Simulation summary

Q: What does r²SCAN give for an O atom (neighbours Ga at 1.87 Å (which has 3 O), In at 2.11 Å (4 O), In at 2.22 Å (4 O); 2.26 Å from the defect) at an O vacancy holding one H (charge +1; as H on metal; the missing O was bonded to 1 In, 1 Ga and 1 Zn; nearest metals Ga at 1.6 Å, Zn at 2.1 Å, In at 2.5 Å, Zn at 3.0 Å and In at 3.6 Å) in low-density amorphous InGaZnO4 (5.24 g/cm³) (remark: such values missed their lab check; a learned potential made the glass; the sign means little, as η is near 1)?
A: The ¹⁷O quadrupole coupling constant (C_Q) is -3.73 MHz and the quadrupolar asymmetry is 0.91.